[PET-OMAD-S (machine-learned potential)] zirconium diselenide (P2₁/c, No. 14): volume = 22.4 Å³/atom
[PBE+U] Ba3CrF10 (Cmcm): volume = 15.8 Å³/atom
[PET-MAD-S 1.6 (machine-learned potential)] ordered In₀.₇₅Ga₀.₂₅Sb₀.₅As₀.₅ (Pmm2, No. 25): lowest optical phonon at the zone centre (negative if imaginary) = 42.83 cm⁻¹
[PET-OMat-S (machine-learned potential)] ordered Hf₀.₄Zr₀.₂Ti₀.₄N (I4/mmm, No. 139), biaxially strained by -0.75% in the (001) plane: energy relative to the unstrained cell = 2.274 meV/atom, mean in-plane stress, positive in tension = -4.479 GPa